Computed values

HSE06@PBE run on ordered MoS1.25Se0.75 (space group Pm, monoclinic), under biaxial strain of -2.4% in the (001) plane, other dimensions fixed finished: calculated smallest direct gap = 1.492 eV